Simulation summary

DFT (r2SCAN) run on Ir in Fm-3m, in tension along [100], other stresses relaxed (remark: past the first instability in r2SCAN) finished: ΔV/V_0 at 27.5% tensile strain = 13.9 %, ΔV/V_0 at 30% tensile strain = 15.3 %
DFT (r2SCAN) run on tungsten in Im-3m, no. 229, under hydrostatic tension (remark: past the first instability in r2SCAN) finished: ΔV/V_0 at an average linear strain of 12% = 40.5 %, ΔV/V_0 at an average linear strain of 14% = 48.2 %, ΔV/V_0 at an average linear strain of 16% = 56.1 %, ΔV/V_0 at an average linear strain of 18% = 64.3 %, ΔV/V_0 at an average linear strain of 20% = 72.8 %
DFT (PBEsol) run on iron in Im-3m, no. 229, shear plane (110), shear direction [1-10], remaining stresses zero finished: relative volume change at 1.4% shear strain = 0.0 %, relative volume change at 3.5% shear strain = 0.0 %, relative volume change at 7% shear strain = 0.2 %, relative volume change at 10.5% shear strain = 0.4 %, relative volume change at 14% shear strain = 0.8 %, relative volume change at 17.5% shear strain = 1.1 %
DFT (r2SCAN) run on GaAs in F-43m, in tension along [110], other stresses relaxed finished: ΔV/V_0 at 30% tensile strain = 8.5 %, ΔV/V_0 at 32.5% tensile strain = 7.0 %
DFT (r2SCAN) run on lithium niobate in R3c, no. 161, LiNbO3 structure, under uniaxial tensile stress along [10-1-1] finished: ΔV/V_0 at 1% tensile strain = 0.4 %, ΔV/V_0 at 2.5% tensile strain = 1.1 %, ΔV/V_0 at 5% tensile strain = 2.5 %, ΔV/V_0 at 7.5% tensile strain = 4.0 %, ΔV/V_0 at 8.8% tensile strain = 4.9 %, ΔV/V_0 at 10% tensile strain = 5.9 %
DFT (r2SCAN) run on tungsten disilicide in I4/mmm, no. 139, C11b crystal, one-dimensional strain along the normal to (001), laterally clamped (remark: past the first instability in r2SCAN) finished: ΔV/V_0 at 12% tensile strain = 12.0 %, ΔV/V_0 at 15% tensile strain = 15.0 %, ΔV/V_0 at 18% tensile strain = 18.0 %, ΔV/V_0 at 21% tensile strain = 21.0 %
DFT (r2SCAN) run on gallium nitride in P63mc, no. 186, periodically ordered alloy containing 1 Sc_Ga per 6 Ga lattice sites, WZ structure, P31m Ga5ScN6 cell, charge state q = 0, tension ∥ [0001], other σ_ij = 0 finished: ΔV/V_0 at 1% tensile strain = 0.5 %, ΔV/V_0 at 2.5% tensile strain = 1.3 %, ΔV/V_0 at 5% tensile strain = 2.7 %, ΔV/V_0 at 7.5% tensile strain = 4.3 %, ΔV/V_0 at 10% tensile strain = 6.0 %, ΔV/V_0 at 12.5% tensile strain = 8.0 %
DFT (r2SCAN) run on silicon nitride in P63/m, no. 176, β-Si3N4 type, strained along the (11-20) normal, no transverse cell relaxation finished: ΔV/V_0 at 1.2% tensile strain = 1.2 %, ΔV/V_0 at 3% tensile strain = 3.0 %, ΔV/V_0 at 6% tensile strain = 6.0 %, ΔV/V_0 at 9% tensile strain = 9.0 %, ΔV/V_0 at 12% tensile strain = 12.0 %, ΔV/V_0 at 15% tensile strain = 15.0 %
DFT (r2SCAN) run on C in Fd-3m, in uniaxial strain normal to (110), lateral lattice held (remark: past the first instability in r2SCAN) finished: ΔV/V_0 at 21% tensile strain = 21.0 %, ΔV/V_0 at 24% tensile strain = 24.0 %, ΔV/V_0 at 27% tensile strain = 27.0 %, ΔV/V_0 at 30% tensile strain = 30.0 %
DFT (r2SCAN) run on tantalum nitride in P-6m2, no. 187, WC-type structure, in hydrostatic tension (remark: past the first instability in r2SCAN) finished: ΔV/V_0 at an average linear strain of 12% = 40.5 %, ΔV/V_0 at an average linear strain of 14% = 48.1 %, ΔV/V_0 at an average linear strain of 16% = 56.0 %, ΔV/V_0 at an average linear strain of 18% = 64.2 %, ΔV/V_0 at an average linear strain of 20% = 72.7 %
DFT (r2SCAN) run on ruthenium aluminide in Pm-3m, no. 221, uniaxial tension along [111] superimposed on a constant hydrostatic pressure of 8 GPa, other stress components relaxed, stress and strain relative to the hydrostatic state (remark: run without spin, though a magnetic state lies lower at the highest stress; past the first instability in r2SCAN) finished: ΔV/V_0 at 15% tensile strain = 6.5 %, ΔV/V_0 at 17.5% tensile strain = 7.4 %, ΔV/V_0 at 20% tensile strain = 8.2 %, ΔV/V_0 at 22.5% tensile strain = 8.9 %, ΔV/V_0 at 25% tensile strain = 9.8 %, ΔV/V_0 at 27.5% tensile strain = 10.6 %
DFT (r2SCAN) run on ruthenium in P63/mmc, no. 194, uniaxial tension along [0001] superimposed on a constant hydrostatic pressure of 8 GPa, other stress components relaxed, stress and strain relative to the hydrostatic state finished: ΔV/V_0 at 1% tensile strain = 0.5 %, ΔV/V_0 at 2.5% tensile strain = 1.4 %, ΔV/V_0 at 5% tensile strain = 2.9 %, ΔV/V_0 at 7.5% tensile strain = 4.5 %
DFT (r2SCAN) run on germanium in Fd-3m, no. 227, stretched along [100] with all other stress components relaxed to a constant 2 GPa hydrostatic tension, stress and strain in excess of their hydrostatic values finished: ΔV/V_0 at 1% tensile strain = 0.5 %, ΔV/V_0 at 2.5% tensile strain = 1.4 %, ΔV/V_0 at 5% tensile strain = 2.9 %, ΔV/V_0 at 7.5% tensile strain = 4.5 %, ΔV/V_0 at 10% tensile strain = 6.4 %, ΔV/V_0 at 12.5% tensile strain = 8.3 %
r2SCAN+rVV10 run on molybdenum disulfide in P63/mmc, no. 194, 2H, uniaxial tensile stress along [2-1-10] (remark: the structure may change to another form before the highest stress) finished: ΔV/V_0 at 20% tensile strain = 4.6 %, ΔV/V_0 at 22.5% tensile strain = 4.0 %, ΔV/V_0 at 25% tensile strain = 3.4 %
DFT (r2SCAN) run on molybdenum disilicide in I4/mmm, no. 139, C11b-type, [001] tensile test with a constant 2 GPa hydrostatic tensile preload, lateral and shear stresses relaxed, stress and strain zeroed at the preload finished: ΔV/V_0 at 1% tensile strain = 0.7 %, ΔV/V_0 at 2.5% tensile strain = 1.7 %, ΔV/V_0 at 5% tensile strain = 3.4 %, ΔV/V_0 at 7.5% tensile strain = 5.1 %
DFT (r2SCAN) run on molybdenum in Im-3m, no. 229, shear plane (112), shear direction [-1-11], remaining stresses zero finished: relative volume change at 1.4% shear strain = 0.0 %, relative volume change at 3.5% shear strain = 0.1 %, relative volume change at 7% shear strain = 0.2 %, relative volume change at 10.5% shear strain = 0.4 %, relative volume change at 14% shear strain = 0.8 %, relative volume change at 17.5% shear strain = 1.1 %
DFT (r2SCAN) run on zirconium nitride in Fm-3m, no. 225, under uniaxial tension along [100], all other stress components relaxed finished: ΔV/V_0 at 1% tensile strain = 0.6 %, ΔV/V_0 at 2.5% tensile strain = 1.6 %, ΔV/V_0 at 5% tensile strain = 3.4 %, ΔV/V_0 at 7.5% tensile strain = 5.1 %
DFT (r2SCAN) run on tantalum in Im-3m, no. 229, uniaxial tension along [111] superimposed on a constant hydrostatic pressure of 4 GPa, other stress components relaxed, stress and strain relative to the hydrostatic state (remark: the structure may change to another form before the highest stress; past the first instability in r2SCAN) finished: ΔV/V_0 at 22.5% tensile strain = 7.7 %, ΔV/V_0 at 25% tensile strain = 8.8 %, ΔV/V_0 at 27.5% tensile strain = 10.0 %, ΔV/V_0 at 30% tensile strain = 11.2 %, ΔV/V_0 at 32.5% tensile strain = 12.2 %, ΔV/V_0 at 35% tensile strain = 13.2 %
DFT (r2SCAN) run on Al in Fm-3m, under a constant hydrostatic pressure of 4 GPa, in tension along [100], other stresses relaxed, stress and strain counted from the hydrostatic state (remark: past the first instability in r2SCAN) finished: ΔV/V_0 at 35% tensile strain = 22.4 %, ΔV/V_0 at 37.5% tensile strain = 24.3 %, ΔV/V_0 at 40% tensile strain = 26.2 %
DFT (r2SCAN) run on silicon in Fd-3m, no. 227, periodically ordered alloy containing 1 Zn_Si per 16 Si lattice sites, charge-neutral Si15Zn cell with F-43m symmetry, sheared on the (111) plane in the [11-2] direction, remaining stresses relaxed to zero finished: relative volume change at 21% shear strain = -1.4 %, relative volume change at 24.5% shear strain = -2.1 %, relative volume change at 28% shear strain = -2.8 %, relative volume change at 31.5% shear strain = -3.6 %, relative volume change at 35% shear strain = -4.5 %, relative volume change at 38.5% shear strain = -5.5 %
DFT (r2SCAN) run on alumina in R-3c, no. 167, corundum lattice, balanced biaxial tensile strain parallel to (0001), unconstrained out of plane finished: change in volume when biaxially strained by 0.8% = 1.2 %, change in volume when biaxially strained by 2% = 3.1 %, change in volume when biaxially strained by 4% = 6.2 %, change in volume when biaxially strained by 6% = 9.4 %, change in volume when biaxially strained by 8% = 12.7 %, change in volume when biaxially strained by 10% = 16.0 %
DFT (r2SCAN) run on NiSi in Pnma, MnP-type structure, axes b < a < c, in uniaxial strain normal to (100), lateral lattice held finished: ΔV/V_0 at 1.2% tensile strain = 1.2 %, ΔV/V_0 at 3% tensile strain = 3.0 %, ΔV/V_0 at 6% tensile strain = 6.0 %, ΔV/V_0 at 9% tensile strain = 9.0 %, ΔV/V_0 at 12% tensile strain = 12.0 %, ΔV/V_0 at 15% tensile strain = 15.0 %
DFT (r2SCAN) run on Cu in Fm-3m, in biaxial tension in (110), equal strains in the plane, free along its normal (remark: past the first instability in r2SCAN) finished: change in volume when biaxially strained by 20% = 34.3 %, change in volume when biaxially strained by 22% = 38.5 %, change in volume when biaxially strained by 24% = 42.9 %, change in volume when biaxially strained by 26% = 47.4 %
DFT (r2SCAN) run on hafnium oxide in P21/c, no. 14, baddeleyite cell with a < b < c and β = 100°, tensile strain along [10-1] under uniaxial-stress conditions finished: ΔV/V_0 at 1% tensile strain = 0.5 %, ΔV/V_0 at 2.5% tensile strain = 1.1 %, ΔV/V_0 at 5% tensile strain = 1.9 %, ΔV/V_0 at 7.5% tensile strain = 2.7 %, ΔV/V_0 at 8.8% tensile strain = 3.1 %, ΔV/V_0 at 10% tensile strain = 3.4 %